Computed values

compound & space group & functional & remark & formation energy per atom [eV/atom] \\
\hline
Ag₅Pd₅Sn₂ & Pmmm & MS-B86bl & doubtful: it includes the strain energy of another functional's geometry & -0.22 \\
TiMnCoPt & Pmmm & GGA-PBEsol & - & -0.48 \\
Ta₆Ni₇ & R3̄m & r²SCAN & - & -0.25 \\
CsFe2As2 & I4/mmm & GGA-PBEsol & - & -0.32 \\
Hf₅IrIn₄ & P4/mmm & r²SCAN & - & -0.40 \\
FeAu₈ & I4/mmm & rMS-RPBEl & doubtful: it includes the strain energy of another functional's geometry & 0.02 \\
Sc₄ZrO & C2/c & vdW-DF2 & doubtful: it includes the strain energy of another functional's geometry & -1.08 \\
Fe₂Co₃Ge & P3̄m1 & GGA-PBEsol & - & -0.14 \\